Calculated properties

Within detailed balance with unit sticking on RPBE//rev-vdW-DF2, CHCOH on Al/Ru-terminated RuAl(110) (remark: the same calculation in rev-vdW-DF2 missed its lab check on binding energies) is found to have a log₁₀ of the desorption rate coefficient in s⁻¹ at 200 °C of -8.6, a log₁₀ of the desorption rate coefficient in s⁻¹ at 300 °C of -3.9 and a log₁₀ of the desorption rate coefficient in s⁻¹ at 400 °C of -0.7.